crystal, symmetry, system, method, remark, electron band mass [m_0]
monoclinic Li2CrBr4, "C2/m, #12", biaxially strained by -0.8% in the (010) plane, PBEsol, doubtful: the gap is so narrow that the bands may be inverted, 1.02
orthorhombic Ga5N2P2As, "Imm2, #44", uniaxial strain ε = +2% along [010], r2SCAN, -, 0.11
trigonal MgCd2HgSe4, "P3m1, #156", -, r2SCAN, -, 0.09
Sr3As2, R-3c, -, TASK, -, 0.29
trigonal CsInSnF6, "P312, #149", -, TASK, -, 1.42
C22H18N4O6S2, P21/c, -, LDA, doubtful, 4.85
triclinic C7H5Br2NO2, "P-1, #2", pressure: 1 GPa, PBEsol+D3, doubtful, 5.84
rhombohedral CdSiCl6, "R-3, #148", -, GLLB-SC, -, 0.55